First-principles data

compound & space group & method & enthalpy of formation [eV per atom] \\
\hline
Br6 In2 Ti1 & I4/m, tetragonal & r2SCAN+rVV10 & -1.10 \\
Eu1 H3 Li1 & Pm$\bar{3}$m, cubic & DFT (r2SCAN) & -0.60 \\